First-principles data

Formula	Space group	System	Functional	Remark	Effective mass of electrons [m0]	lab value
ZnHgBeTe₃	P3m1, no. 156	-	PBE	-	0.06	-
GaB2N2P	P3m1	on the lattice of AlB2N2P	r2SCAN	-	0.41	-
Al₃PAs₂	P3m1, no. 156	+2% biaxial (101̄0) strain at constant perpendicular cell length	PBEsol	doubtful	0.33	-
GaBP₂	P4̄m2, no. 115	-	PBE+D3(BJ)	-	0.25	-
CdBeSSe	P3m1, no. 156	(0001) plane strained biaxially by -2.25%	PBEsol	-	0.13	-
InAl2P3	P3m1	-	LAK	-	0.37	-
cubic perovskite cesium tribromogermanate	-	-	PBEsol	-	0.07	-
normal spinel magnesium orthostannate	-	-	mBJ	-	0.40	-
Cs₄I₃Br	Im3̄m, no. 229	-	PBEsol	-	0.28	-
AlB2N2P	I-4m2	-2.4% biaxial strain in the (001) plane	r2SCAN	-	0.33	-
zinc-blende CdTe	F-43m	at 1 GPa	PBE	-	0.06	CdTe (F-43m) at ambient pressure: electron mass 0.11 m_e (298 K)
defect chalcopyrite mercury gallium telluride	I4̄, no. 82	-	r2SCAN	-	0.28	-
PbSb2O6-type SrSb2O6	P-31m	-	PBE+D3(BJ)	-	0.41	-
3C-gallium monophosphide	-	at 2 GPa	MS2	-	0.33	GaP (zincblende, F-43m) at ambient pressure: electron mass 0.35 m_e (X minimum)
B₄SbP₃	P4̄3m, no. 215	-	LDA	-	0.31	-
GaB₃P₄	P4̄3m, no. 215	-	PBE+D3(BJ)	-	0.24	-
3R-RhCuO₂	-	-	vdW-DF-cx	-	0.50	-
AgLi₃Br₄	Pm3̄m, no. 221	-	PBE	-	0.26	-
fluorite-type strontium dichloride	-	-	optB88-vdW	-	0.32	-
BaAgSF	P4/nmm	-	LAK	-	0.43	-
NaNCO	R3m, no. 160	(0001) plane strained biaxially by +1%	PBE	-	0.65	-
YTlS₂	R3̄m, no. 166	keeping the KYS₂ lattice	rVV10	-	0.70	-
BAlN₂	R3̄m, no. 166	-	PBE	-	0.46	-
cubic zinc monosulfide	-	-	PBEsol	-	0.17	electron mass 0.34 m_e (zincblende, average mass at zone centre)
ScTlSe₂	I4/mcm, no. 140	-	vdW-DF2	-	0.41	-
chalcopyrite-type LiPN₂	-	uniaxial ε_[100] = +2%, ε⊥ = 0	PBEsol	-	0.45	-
NaK₇S₄	P4̄3m, no. 215	-	r2SCAN+D4	-	0.37	-
BeZnS2	P-4m2	-	PBEsol	-	0.40	-
AlGaO₃	R3m, no. 160	+1% biaxial (0001) strain at constant perpendicular cell length	r2SCAN+D3(BJ)	-	0.33	-
Cu₂O (red copper oxide)	Pn3̄m, no. 224	(001) plane strained biaxially by -1%	SCAN	-	0.93	unstrained Cu2O (Pn-3m): electron mass 0.99 m_e
rock-salt magnesium monoxide	-	at 4.5 GPa	PBE	-	0.35	-
BN (boron nitride)	F4̄3m, no. 216	(001) plane strained biaxially by +2%	PBEsol	-	0.39	-